DFT results

When a (111)-oriented surface of diamond cubic silicon (#227) (H-terminated 6.3 Å slab) is calculated with PBE, the E_surf with the bulk solid and H2 molecules as reference states is 0.110 J m⁻².
When Ge7C (#156) is calculated with r2SCAN, the mean density of states in a window of roughly ±0.2 eV centred on E_F is 0.100 states/eV per atom.
When a sheet of TlGa3Ge4Te4 (Cm) (2 layers) is calculated with PET-OMat-S+D3(BJ) (machine-learned potential), the cleavage energy E_cl is 0.3 J m⁻².
We ran PBEsol on monoclinic lanthanum tantalate and found that its minimum atomic pair distance r_min is 1.923 Å.
When the (001) surface of PbF2 (P41212) (6.0 Å film) is calculated with r2SCAN, the E_vac − E_VBM is 6.3 eV.
We ran PBE on a gallium-on-silicon substitution in PbSi2C3 (#44) (1 of 10 replaced) and found that its substitutional energy is 2.0 eV.
We ran PBEsol on Cd3HgTe4 (Cm) and found that its minimum atomic pair distance r_min is 2.815 Å.
When a (010)-oriented surface of WMo (#65) (film thickness 4.5 Å) is calculated with PBE, the surface energy per unit area is 2.9 J m⁻².
When a (100)-oriented surface of Cd2ZnS2Se (#119) (film thickness 8.1 Å) is calculated with TPSS, the E_vac − E_VBM is 5.7 eV.
When a nanosheet of TaSnSe4 (#10) (1-layer slab) is calculated with r2SCAN, the mean density of states in a window of roughly ±0.2 eV centred on E_F is 0.398 states/eV per atom.
When a nanosheet of HfSnSe2Te2 (#6) (2 layers thick) is calculated with LDA, the mean density of states in a window of roughly ±0.2 eV centred on E_F is 0.264 states/eV per atom.
When a (11-20)-oriented surface of Ga2Al3As4Sb (#160) (film thickness 8.3 Å) is calculated with PBE, the surface energy per unit area is 0.6 J m⁻².
We ran PBE0@PBE on a (110)-oriented surface of zinc-blende SiGe (H-terminated 15.9 Å slab) and found that its calculated bandgap energy is 2.2 eV. Experiment gives Si0.5Ge0.5 (alloy, amorphous) an optical gap of 1.43 eV (film, hydrogenated a-Si,Ge:H, about 50 at.% Ge, magnetron sputtered, Tauc plot).
We ran MACE-MPA-0 (machine-learned potential) on a (11-20)-oriented surface of B2AsSb (#160) (film thickness 5.4 Å) and found that its surface energy per unit area is 0.6 J m⁻².
When zirconium (#63) is calculated with PBE, the mean density of states in a window of roughly ±0.4 eV centred on E_F is 1.118 states/eV per atom, the isotropically averaged Drude plasma energy is 3.968 eV and the product of resistivity and electron mean free path, averaged over directions is 13.52 10⁻¹⁶ Ω m².
When cubic perovskite potassium bismuthate (#221) is calculated with r2SCAN, the largest normal-mode wavenumber at the simulation cell's Brillouin-zone center is 676.2 cm^-1.
When an oxygen-on-carbon substitution in HfWCGe (#160) (1 of 7 replaced) is calculated with r2SCAN, the mean density of states in a window of roughly ±0.4 eV centred on E_F is 0.450 states/eV per atom.
When a neutral gallium-on-niobium antisite defect in A15 Nb3Ga (32-site supercell, μ_Nb at the Nb-rich limit) is calculated with r2SCAN, the formation energy E_f is 0.6 eV.
When a (110)-oriented surface of MnCoB4 (#25) (film thickness 9.4 Å) is calculated with RPBE, the workfunction is 5.0 eV.
When a tin-on-gallium substitution in CaGa (#63) (25% Sn doping) is calculated with MS2, the mean density of states in a window of roughly ±0.4 eV centred on E_F is 0.510 states/eV per atom.
When a sheet of Bi4SeS5 (Pm) (2 layers) is calculated with PBE+D3(BJ), the calculated bandgap energy is 0.6 eV.
When the (11-20) surface of CoFe (R-3m) (7.6 Å film) is calculated with PBE, the surface energy per unit area is 2.4 J m⁻².
We ran LDA on L10 NiFe (#123) (remark: doubtful: it includes the strain energy of another functional's geometry) and found that its enthalpy of formation is 0.0 eV per atom.
When a (100)-oriented surface of B27 titanium monosilicide (film thickness 6.5 Å) is calculated with PBEsol, the surface energy per unit area is 2.6 J m⁻².
We ran r2SCAN+D4 on an arsenic-on-selenium substitution in antifluorite lithium selenide (#225) (1 of 16 replaced) and found that its total spin magnetic moment of the cell is 1 Bohr magnetons and its highest spin moment of any atom is 0.309 Bohr magnetons.
We ran PBE on a nitrogen-on-carbon substitution (site 1 of 2) in 4H-silicon carbide (#186) (6.25% N-doped, under -1.5% (0001) epitaxial strain) and found that its a-axis length is 3.047 Å, its c lattice constant is 10.16 Å, its average distance from the dopant site to its 4 nearest neighbors is 1.918 Å and its ΔV_atom/V_atom is -0.258 %.
When the (010) surface of AlGaPAs (Pmc21) (13.6 Å film) is calculated with PBEsol+D3 (remark: doubtful: it includes the strain energy of another functional's geometry), the surface energy per unit area is 0.8 J m⁻².
We ran EAM (force field) on FeCoPt6Ni4 (I4/mmm) and found that its Hill-averaged shear modulus G_H is 57.34 GPa, its VRH Young's modulus is 158.1 GPa, its largest normal-mode wavenumber at the simulation cell's Brillouin-zone center is 243.7 cm^-1, its mixing enthalpy with respect to P4/mmm CoPt3Ni2 and P4/mmm FePt3Ni2 is -2.113 meV atom⁻¹, its ν (Hill average) is 0.379 and its longitudinal sound speed in the polycrystalline material is 4.206 km/s.
When a (11-20)-oriented surface of Cd2PCl (#156) (film thickness 4.3 Å) is calculated with PBEsol, the electron affinity is 3.8 eV.
We ran PBE+D3(BJ) on NbMoS4 (Pmma) (remark: doubtful) and found that its mean density of states in a window of roughly ±0.4 eV centred on E_F is 0.451 states/eV per atom.
When a (100)-oriented surface of YNi2Si2 (#139) (film thickness 7.9 Å) is calculated with PBEsol, the surface energy per unit area is 2.0 J m⁻².
We ran PBEsol on a (11-20)-oriented surface of FeCoPt (#156) (film thickness 6.6 Å) and found that its workfunction is 4.7 eV.